DFT results

## [Mo(H2O)6]³⁺ in aqueous solution, octahedral, S = 3/2
B3LYP-D4/C-PCM with 12 explicit outer waters results
mean bond length from Mo to water: 2.144 Å
mean number of hydrogen bonds donated to the outer waters: 12
mean number of hydrogen bonds accepted from the outer waters: 3